Computed values

We ran BLYP on BaPd2Al3 (P6/mmm) (on the lattice of BaCu2Al3) and found that its density of states within about 0.2 eV of the Fermi energy is 0.685 states/eV per atom.
We ran r2SCAN+SOC on AgSn2 (Fm-3m, #225) (-1.6% biaxial strain in the (111) plane) and found that its density of states within about 0.2 eV of the Fermi energy is 0.430 states/eV per atom and its avg. in-plane stress (+ = tension) is 1.132 GPa.
We ran HSE on Hf2TiNbN4 (P3m1, #156) and found that its density of states within about 0.2 eV of the Fermi energy is 0.309 states/eV per atom.
When BaAgSb (P-6m2, #187) is calculated with SCAN, the density of states within about 0.2 eV of the Fermi energy is 0.156 states/eV per atom and the average vF is 2.012 10⁵ m/s.
We ran HSE on MoPt (P-6m2, #187) (on the lattice of MoRu) and found that its density of states within about 0.2 eV of the Fermi energy is 0.577 states/eV per atom and its average vF is 7.060 10⁵ m/s.
When PtLi2Cu4 (I4/mmm, #139) (on the lattice of PtAu2Cu4) is calculated with r2SCAN+SOC, the density of states within about 0.2 eV of the Fermi energy is 0.318 states/eV per atom.
We ran r2SCAN+D3(BJ) on Hf2TiTe6 (P-3m1) (-1% biaxial strain in the (0001) plane) and found that its density of states within about 0.2 eV of the Fermi energy is 0.305 states/eV per atom, its E_strain is 1.983 meV per atom and its avg. in-plane stress (+ = tension) is -1.065 GPa.
When Ti2MoNi (P4/mmm, #123) is calculated with HSE, the density of states within about 0.2 eV of the Fermi energy is 0.649 states/eV per atom and the average vF is 4.118 10⁵ m/s.
We ran BLYP on PtAu (P63/mmc, #194) and found that its density of states within about 0.2 eV of the Fermi energy is 0.605 states/eV per atom and its average vF is 6.354 10⁵ m/s.
When Ni5GeAs (P4/mmm, #123) is calculated with HSE, the density of states within about 0.2 eV of the Fermi energy is 0.372 states/eV per atom.
When TiTaNb (I4mm) is calculated with HSE, the density of states within about 0.2 eV of the Fermi energy is 1.428 states/eV per atom and the average vF is 3.666 10⁵ m/s.
We ran LDA (VWN) on L12 MnNi3 (Pm-3m) (-1% uniaxial strain along [110]) and found that its density of states within about 0.2 eV of the Fermi energy is 1.291 states/eV per atom, its average vF is 2.165 10⁵ m/s, its spin polarization around the Fermi energy is 16.30 % and its maximum atom-resolved spin moment is 2.948 Bohr magnetons. Experimentally, unstrained MnNi3 (Pm-3m) has an ordered moment of 3.18 μB (for Mn, ordered alloy, average Mn moment).
We ran GGA-PBEsol on LuCo3B2 (P6/mmm, #191) and found that its density of states within about 0.2 eV of the Fermi energy is 0.567 states/eV per atom, its isotropically averaged Drude plasma energy is 4.437 eV, its Drude ħω_p (ab-plane component) is 2.116 eV, its c-axis Drude plasma frequency is 7.078 eV, its directionally averaged resistivity–mean free path product is 11.22 10⁻¹⁶ Ω m² and its (ρλ)_ab is 38.74 10⁻¹⁶ Ω m².
We ran r2SCAN+rVV10 on ordered Hf0.5Ti0.5SeTe (P-3m1, #164) (+1.5% uniaxial strain along [11-20]) and found that its density of states within about 0.2 eV of the Fermi energy is 0.407 states/eV per atom, its E_strain is 1.704 meV per atom and its uniaxial stress (+ tensile, − compressive) is 1.401 GPa.
When Zr3AgZn2 (P4/mmm, #123) is calculated with r²SCAN, the density of states within about 0.2 eV of the Fermi energy is 0.594 states/eV per atom.
When Sc3GeSe2 (Immm, #71) (+1.5% uniaxial strain along [100]) is calculated with GGA-PBEsol, the density of states within about 0.2 eV of the Fermi energy is 0.331 states/eV per atom, the E_strain is 1.615 meV per atom and the uniaxial stress (+ tensile, − compressive) is 1.696 GPa.